Simulation summary

Compound	Space group	Case	Functional	Result
Zr$_{10}$In$_3$Sb$_3$	P$\bar{6}$2m, hexagonal	(10$\bar{1}$0) face	r2SCAN	surface energy 1.49 J m⁻²
Cu$_2$SiS$_3$	Cmc2$_1$, orthorhombic	-	HSE06	net magnetization 0.00 Bohr magnetons per atom
MnFe$_2$Ge$_3$	Cmmm, orthorhombic	(001) face	r2SCAN	surface energy 1.30 J m⁻²
LiInS2	Pna21	-	phonons at Γ and the response to a field (r²SCAN)	ε$_{static}$ as supplied to AMSET 7.5; effective polar optical phonon energy 41 meV
Ca$_2$ZnGa$_3$	Cm, monoclinic	-	r2SCAN	spectral width of the hyperbolic region 0.00 eV; chroma C* 4; CIELAB L* 80.2; CIELAB a* -3; CIE 1976 colour parameter b* -3; lowest of the three principal plasma energies 3.29 eV
defect chalcopyrite zinc indium telluride	-	-	HSE06	HSE06 conduction-band complexity factor 0.9; minimum eigenvalue of the electron effective mass tensor at the HSE06 level 0.14 m_0; HSE06 electron effective mass along the heaviest direction 0.18 m_0; minimum vertical separation between the two lowest conduction bands near the CBM (HSE06) 0.29 eV; assured Fermi surface complexity factor for electrons from HSE06 0.9; assured conduction-band density of states effective mass at the HSE06 level 0.14 m_0
YIr$_3$P	I4mm, tetragonal	-	r2SCAN	calculated E$_g$ 0.00 eV
ordered BaZr$_{0.75}$Ti$_{0.25}$O$_3$	P4/mmm, tetragonal	-	an independent-particle absorption spectrum (r²SCAN, shifted to HSE06's gap)	calculated absorption onset offset E$_{onset}$ − E$_g$ 0.19 eV; double refraction for 589 nm light 0.005; refractive index at a wavelength of 589 nm 2.14